Calculated properties

According to r2SCAN, AsTi2 (I4/mmm, tetragonal) has a formation energy per atom of -0.93 eV atom⁻¹. At the rev-vdW-DF2 level, Nb3Se2 (P-3m1, trigonal) shows an atomic volume of 20.3 A^3/atom. At the r2SCAN level, B2Ca3Rh7 (R-3m, rhombohedral) shows a formation energy per atom of -0.53 eV atom⁻¹. According to RPBE, the (110) surface of Fe2CoAl4 (I4/mmm) (slab: large) has a RPBE ΔE_ads(*H) of -0.64 eV, a CH3 adsorption energy (RPBE) of 0.47 eV and a ΔE(*H) − ΔE(*CH3) (GGA-RPBE) of -1.11 eV. According to r2SCAN, Bi3Ga5O12 (Ia-3d, cubic) has an atomic volume of 12.3 A^3/atom. According to r2SCAN, the (1 0 1) TiNiSi-type GePtTi surface has a surface formation energy of 1.81 J/m². According to RPBE, the (1 0 3) In6PrPt2Sn surface (I4/mmm, tetragonal) has a surface formation energy of 0.58 J/m². According to r2SCAN+rVV10, C4Sc5Ta (C2/m, monoclinic) has a bulk modulus of 135 GPa. According to r2SCAN, arsenopyrite-type rhodium diphosphide has a bulk modulus of 181 GPa. According to r2SCAN, C3Sc2Tc2 (C2/m, monoclinic) has a formation energy per atom of -0.53 eV atom⁻¹. At the r2SCAN level, B2BaMnO5 (P21/c, monoclinic) shows a formation energy per atom of -2.69 eV atom⁻¹. At the r2SCAN level, the (0001) surface of Mg2Co3Si (R-3m) shows a workfunction of 3.78 eV. According to r2SCAN, CoRu9Tc3 (Pm, monoclinic) has a modulus of elasticity in shear of 116 GPa and a Young's modulus of elasticity of 306 GPa. At the an optimally tuned hybrid (PBE-based) level, sodium zinc orthosilicate (Pc, monoclinic) shows a tuned short-range Hartree–Fock exchange fraction of 34.8 % and a ⟨r²⟩ − ⟨r⟩² of the Wannier function used for tuning of 0.88 Å². In experiments on BaGa2GeS6 (trigonal, R3), the band gap is 3.26 eV. According to HSE06, BGGS (P3, trigonal) has a computed direct band gap of 3.30 eV and a computed Eg (with SOC) of 3.24 eV. At the r2SCAN+U+rVV10 level, CuGdO2 (R-3m, rhombohedral) shows a formation energy per atom of -2.56 eV atom⁻¹.